DFT results

* SrNiAlGe2 [I4mm]: r2SCAN meta-GGA resistivity from phonons at 300 K (in the basal plane) 18.85 μΩ cm, resistivity from phonons at 300 K (along c) 16.07 μΩ cm, electron-phonon coupling constant λ 0.335, electrons' mean free path at 300 K 10.63 nm
* Au [Fm-3m], +1.5% biaxial strain in the (111) plane: r2SCAN meta-GGA (remark: doubtful: the k-mesh, or the interpolation on it, may be too coarse) resistivity from phonons at 300 K (in the basal plane) 3.103 μΩ cm, resistivity from phonons at 300 K (along c) 2.800 μΩ cm, electron-phonon coupling constant λ 0.220, electrons' mean free path at 300 K 29.60 nm; vs measured: unstrained Au (Fm-3m): resistivity 2.3 μΩ cm (bonding wire), electron–phonon coupling constant 0.13 (femtosecond pump-probe reflectivity); unstrained Au (fcc, Fm-3m): resistivity 2.2 μΩ cm (300 K)
* La2Rh3Ge [R-3m]: r2SCAN meta-GGA resistivity from phonons at 300 K (in the basal plane) 35.76 μΩ cm, resistivity from phonons at 300 K (along c) 21.18 μΩ cm, electron-phonon coupling constant λ 0.491, electrons' mean free path at 300 K 5.184 nm
* HfTiMoNi [P4mm], fixed HfTiMoPd cell: r2SCAN meta-GGA resistivity from phonons at 300 K (in the basal plane) 27.79 μΩ cm, resistivity from phonons at 300 K (along c) 37.72 μΩ cm, electron-phonon coupling constant λ 0.561, electrons' mean free path at 300 K 4.090 nm
* LaCaSi4 [P6/mmm]: DFT (PBEsol) resistivity from phonons at 300 K (in the basal plane) 25.61 μΩ cm, resistivity from phonons at 300 K (along c) 70.39 μΩ cm, electron-phonon coupling constant λ 0.696, electrons' mean free path at 300 K 4.723 nm
* InAuNiSn [P3m1]: r2SCAN meta-GGA resistivity from phonons at 300 K (in the basal plane) 6.958 μΩ cm, resistivity from phonons at 300 K (along c) 19.48 μΩ cm, electron-phonon coupling constant λ 0.414, electrons' mean free path at 300 K 11.38 nm
* LuNi2P2 [P-3m1]: DFT (PBEsol) resistivity from phonons at 300 K (in the basal plane) 19.43 μΩ cm, resistivity from phonons at 300 K (along c) 24.38 μΩ cm, electron-phonon coupling constant λ 0.403, electrons' mean free path at 300 K 5.723 nm
* NiIr5 [P-6m2]: r2SCAN meta-GGA resistivity from phonons at 300 K (in the basal plane) 13.45 μΩ cm, resistivity from phonons at 300 K (along c) 16.50 μΩ cm, electron-phonon coupling constant λ 0.517, electrons' mean free path at 300 K 4.242 nm
* Sc4HfAg [P4/mmm]: r2SCAN meta-GGA resistivity from phonons at 300 K (in the basal plane) 83.53 μΩ cm, resistivity from phonons at 300 K (along c) 186.8 μΩ cm, electron-phonon coupling constant λ 0.687, electrons' mean free path at 300 K 1.982 nm
* B3N2As [P3m1]: r2SCAN meta-GGA resistivity from phonons at 300 K (in the basal plane) 22.52 μΩ cm, resistivity from phonons at 300 K (along c) 41.68 μΩ cm, electron-phonon coupling constant λ 0.305, electrons' mean free path at 300 K 14.01 nm
* BaZn2InSn [I-4m2]: r2SCAN meta-GGA resistivity from phonons at 300 K (in the basal plane) 17.09 μΩ cm, resistivity from phonons at 300 K (along c) 51.91 μΩ cm, electron-phonon coupling constant λ 0.462, electrons' mean free path at 300 K 7.841 nm
* Mg4RhNi [P4/mmm]: r2SCAN meta-GGA resistivity from phonons at 300 K (in the basal plane) 7.873 μΩ cm, resistivity from phonons at 300 K (along c) 6.180 μΩ cm, electron-phonon coupling constant λ 0.176, electrons' mean free path at 300 K 19.59 nm
* Pt [Fm-3m], +2.25% biaxial strain in the (111) plane, other dimensions held: DFT (PBEsol) resistivity from phonons at 300 K (in the basal plane) 10.26 μΩ cm, resistivity from phonons at 300 K (along c) 9.312 μΩ cm, electron-phonon coupling constant λ 0.614, electrons' mean free path at 300 K 4.926 nm; vs measured: unstrained Pt (Fm-3m): resistivity 10.6 μΩ cm (bulk), electron–phonon coupling constant 0.6 (empirical, from tunnelling, Tc and specific heat); unstrained Pt (fcc, Fm-3m): resistivity 9.83 μΩ cm (273 K)
* ZrNbCSi [P-3m1], fixed ZrNbCGe cell: DFT (PBEsol) resistivity from phonons at 300 K (in the basal plane) 22.47 μΩ cm, resistivity from phonons at 300 K (along c) 35.14 μΩ cm, electron-phonon coupling constant λ 0.402, electrons' mean free path at 300 K 6.793 nm
* Pd2NiAl3 [P4/mmm]: DFT (PBEsol) resistivity from phonons at 300 K (in the basal plane) 7.844 μΩ cm, resistivity from phonons at 300 K (along c) 9.409 μΩ cm, electron-phonon coupling constant λ 0.397, electrons' mean free path at 300 K 13.77 nm
* AlZn [I41/amd]: r2SCAN meta-GGA resistivity from phonons at 300 K (in the basal plane) 3.340 μΩ cm, resistivity from phonons at 300 K (along c) 3.918 μΩ cm, electron-phonon coupling constant λ 0.433, electrons' mean free path at 300 K 18.15 nm
* YAu2Sn [I4/mmm]: r2SCAN meta-GGA resistivity from phonons at 300 K (in the basal plane) 21.00 μΩ cm, resistivity from phonons at 300 K (along c) 21.00 μΩ cm, electron-phonon coupling constant λ 0.756, electrons' mean free path at 300 K 5.830 nm
* Zr4MgSn [I422]: r2SCAN meta-GGA resistivity from phonons at 300 K (in the basal plane) 106.1 μΩ cm, resistivity from phonons at 300 K (along c) 60.67 μΩ cm, electron-phonon coupling constant λ 0.439, electrons' mean free path at 300 K 2.598 nm
* TaNb2TiN4 [P3m1], fixed TaNb2VN4 cell: DFT (PBEsol) resistivity from phonons at 300 K (in the basal plane) 22.68 μΩ cm, resistivity from phonons at 300 K (along c) 113.1 μΩ cm, electron-phonon coupling constant λ 0.237, electrons' mean free path at 300 K 8.997 nm
* Y2GaTe [R-3m]: r2SCAN meta-GGA resistivity from phonons at 300 K (in the basal plane) 36.94 μΩ cm, resistivity from phonons at 300 K (along c) 100.5 μΩ cm, electron-phonon coupling constant λ 0.381, electrons' mean free path at 300 K 5.973 nm
* In3P2As [P-3m1], -0.5% uniaxial strain along [0001]: DFT (PBEsol) resistivity from phonons at 300 K (in the basal plane) 29.05 μΩ cm, resistivity from phonons at 300 K (along c) 27.60 μΩ cm, electron-phonon coupling constant λ 0.869, electrons' mean free path at 300 K 4.051 nm
* CaAu2Si [R-3m]: DFT (PBEsol) (remark: doubtful) resistivity from phonons at 300 K (in the basal plane) 21.04 μΩ cm, resistivity from phonons at 300 K (along c) 158.6 μΩ cm, electron-phonon coupling constant λ 1.093, electrons' mean free path at 300 K 3.967 nm
* V2In [I4/mmm], uniaxial strain ∥ [001]: +1.5%: DFT (PBEsol) resistivity from phonons at 300 K (in the basal plane) 11.86 μΩ cm, resistivity from phonons at 300 K (along c) 82.34 μΩ cm, electron-phonon coupling constant λ 0.263, electrons' mean free path at 300 K 7.444 nm
* BaCaCu [P4/nmm], on the lattice of BaCaZn: r2SCAN meta-GGA resistivity from phonons at 300 K (in the basal plane) 44.93 μΩ cm, resistivity from phonons at 300 K (along c) 47.88 μΩ cm, electron-phonon coupling constant λ 0.503, electrons' mean free path at 300 K 4.798 nm
* MoPdGa [P-6m2]: DFT (PBEsol) resistivity from phonons at 300 K (in the basal plane) 46.94 μΩ cm, resistivity from phonons at 300 K (along c) 42.39 μΩ cm, electron-phonon coupling constant λ 0.929, electrons' mean free path at 300 K 2.438 nm
* Rh2ZnB2 [I4/mmm]: r2SCAN meta-GGA resistivity from phonons at 300 K (in the basal plane) 8.519 μΩ cm, resistivity from phonons at 300 K (along c) 43.79 μΩ cm, electron-phonon coupling constant λ 0.172, electrons' mean free path at 300 K 20.15 nm
* Pt3Rh [P63/mmc]: r2SCAN meta-GGA resistivity from phonons at 300 K (in the basal plane) 25.95 μΩ cm, resistivity from phonons at 300 K (along c) 33.93 μΩ cm, electron-phonon coupling constant λ 1.050, electrons' mean free path at 300 K 2.076 nm
* SrPt2ZnGa [I-4m2]: DFT (PBEsol) resistivity from phonons at 300 K (in the basal plane) 13.96 μΩ cm, resistivity from phonons at 300 K (along c) 16.75 μΩ cm, electron-phonon coupling constant λ 0.398, electrons' mean free path at 300 K 8.972 nm
* BaY [P63/mmc]: r2SCAN meta-GGA (remark: doubtful) resistivity from phonons at 300 K (in the basal plane) 134.4 μΩ cm, resistivity from phonons at 300 K (along c) 185.6 μΩ cm, electron-phonon coupling constant λ 1.102, electrons' mean free path at 300 K 1.273 nm
* PtRu [R-3m], fixed PtCu cell: DFT (PBEsol) resistivity from phonons at 300 K (in the basal plane) 8.471 μΩ cm, resistivity from phonons at 300 K (along c) 7.069 μΩ cm, electron-phonon coupling constant λ 0.526, electrons' mean free path at 300 K 5.595 nm
* Ba2Sr2Ag [P4/mmm], fixed Ba2Sr2Cu cell: r2SCAN meta-GGA resistivity from phonons at 300 K (in the basal plane) 58.23 μΩ cm, resistivity from phonons at 300 K (along c) 66.20 μΩ cm, electron-phonon coupling constant λ 0.285, electrons' mean free path at 300 K 5.767 nm
* D1a WNi4: r2SCAN meta-GGA resistivity from phonons at 300 K (in the basal plane) 32.93 μΩ cm, resistivity from phonons at 300 K (along c) 18.72 μΩ cm, electron-phonon coupling constant λ 0.226, electrons' mean free path at 300 K 5.181 nm